DFT results

1. monoclinic (P21/c) Hf0.5Zr0.5O2 with Sr on 3.12% of the cation sites and W on 3.12% of the cation sites, stress-free, one quasi-random Hf15Zr15SrWO64 cell: r²SCAN+rVV10 effective coordination of Sr atoms 6.8, average bond length lav of Sr 2.369 Å, effective coordination of Hf atoms 6.7, average bond length lav of Hf 2.128 Å, effective coordination of Zr atoms 6.7, average bond length lav of Zr 2.140 Å